## missing O atom with N added, near the boundary of amorphous Al2O3 on amorphous SiO2, 1.2 Å into the amorphous Al2O3 from interface 1
HISS results
remark: one site in one model; the glass itself may hold the carrier; includes a wider rearrangement of the stack; the same calculation in HSE06 missed its lab check
(+3/+2) charge transition level above the VBM of amorphous Al2O3: 0.35 eV